First-principles data

Task: estimate the LAK on r²SCAN geometries result for an O atom (bonded to 2 Ga; 2.65 Å from the defect) at interstitial H (charge -1; as H on metal; nearest metals Ga at 1.5 Å, Ga at 1.9 Å, Ga at 3.1 Å, Ga at 3.6 Å and In at 3.8 Å) in amorphous In-Ga-Zn oxide (In:Ga:Zn = 2:3:1) (remark: such values missed their lab check; a learned potential made the glass; usually not the lowest form at this charge; includes a lasting rearrangement of the glass).
Answer: ¹⁷O C_Q -4.83 MHz

Q: What does transition-state theory on RPBE with r²SCAN+rVV10's prefactor give for a single Mo adatom on Cu-substituted Ru(0001) (Cu in 1/4 of the top layer) (remark: not checked against measurements; the added element's arrangement is assumed)?
A: The single-path hopping rate in the most favourable direction at 25 °C is 1.9e-10 s⁻¹, the single-path hopping rate in the most favourable direction at 100 °C is 5.6e-06 s⁻¹, the single-path hopping rate in the most favourable direction at 250 °C is 0.69 s⁻¹ and the single-path hopping rate in the most favourable direction at 400 °C is 460 s⁻¹.

Task: estimate the LAK on r²SCAN geometries result for an In atom (neighbours O at 2.07, 2.15, 2.21, 2.23, 2.23 and 2.25 Å; nearest metal Zn at 3.02 Å; 4.19 Å from the defect) at interstitial H (charge 0; as H on metal; nearest metals Zn at 1.7 Å, Zn at 2.8 Å, Ga at 2.9 Å, In at 3.2 Å and In at 3.3 Å) in amorphous In-Ga-Zn-O (In:Ga:Zn = 2:1:2) (remark: a learned potential made the glass; the structure isn't a minimum in HSE06; the isotropic part lacks core polarization; this form is never the stable one in HSE06).
Answer: A<sub>iso</sub>(¹¹⁵In) -29.1 MHz, ¹¹⁵In HFCC (smallest-magnitude principal component) -27.0 MHz, ¹¹⁵In hyperfine coupling tensor principal component (intermediate in magnitude) -29.9 MHz and principal ¹¹⁵In hyperfine coupling constant of greatest magnitude -30.3 MHz

Q: What does scalar-relativistic Hartree-Fock give for the Ni + Sr system (two neutral atoms in free space) (pair energy minus the sum of the isolated-atom energies, lowest state found) (remark: not checked against measurements)?
A: The interaction potential at an internuclear distance of 0.6 Å is 962.7 eV, the interaction potential at an internuclear distance of 0.7 Å is 543.9 eV, the interaction potential at an internuclear distance of 0.8 Å is 304.5 eV, the interaction potential at an internuclear distance of 0.9 Å is 178.5 eV, the interaction potential at an internuclear distance of 1 Å is 109.3 eV and the interaction potential at an internuclear distance of 1.1 Å is 69.22 eV.

Q: What does HSE06 on r²SCAN geometries give for an In atom (bonded to 6 O; 3.95 Å from the defect) at interstitial H (charge -1; as H on metal; nearest metals In at 1.9 Å, In at 1.9 Å, In at 2.8 Å, In at 3.0 Å and In at 3.3 Å) in In-Ga-O in the amorphous phase (In:Ga at. ratio 2:1) (remark: such values missed their lab check, which had only other elements; a learned potential made the glass; usually not the lowest form at this charge; includes a lasting rearrangement of the glass)?
A: The ¹¹⁵In quadrupolar coupling constant C_Q is 217 MHz.

Q: What does r²SCAN + dilute-defect thermodynamics give for molybdenum on the aluminum site in Al<sub>5</sub>Mo (space group R-3c, rhombohedral) (site symmetry .2, multiplicity 18) (remark: not checked against measurements)?
A: The apparent activation energy of defect formation at 300 °C in the perfectly stoichiometric compound is 2.43 eV, the Arrhenius formation energy at 300 °C in Al-rich material (0.2 at.% excess Al) is 3.36 eV and the Arrhenius formation energy at 300 °C in Mo-rich material (0.2 at.% excess Mo) is 0.04 eV.

Task: estimate the transition-state theory on r²SCAN+rVV10 result for the reaction PH3 → PH2* + H* on Ge(100) (2×1) reconstructed surface with every dimer atom capped by one H (A = 1.28 nm², P = 10 Pa) (remark: this method missed its lab check on sticking probabilities; the product can fall back, so it assumes a further step that takes 1 s).
Answer: log10 of the site-normalised net rate (s⁻¹) at 150 °C, parallel reactions not considered -12.6, log10 of the site-normalised net rate (s⁻¹) at 250 °C, parallel reactions not considered -10.5, log10 of the site-normalised net rate (s⁻¹) at 350 °C, parallel reactions not considered -10.5 and log10 of the site-normalised net rate (s⁻¹) at 450 °C, parallel reactions not considered -10.6

Q: What does r²SCAN ΔSCF on r²SCAN+rVV10 geometries give for an Al atom (in C2H5Al; bonded to C, and to 3 O of the surface) of reacted AlEt3 (split into C2H5Al (on O) and 2 × C2H5 (on Al)) on bare α-Al<sub>2</sub>O<sub>3</sub> (0001) substrate (surface coverage 0.73 nm⁻²) (remark: not checked against measurements; other products may be lower)?
A: The ΔBE(Al 2p3/2) relative to Al bound to 3 C in TEAl vapor is -0.17 eV, the initial-state part of the Al 2p3/2 shift (relative to Al bonded to 3 C in gaseous AlEt3) is 0.70 eV and the final-state (screening) part of the Al 2p3/2 shift (relative to Al bonded to 3 C in gaseous AlEt3) is -0.87 eV.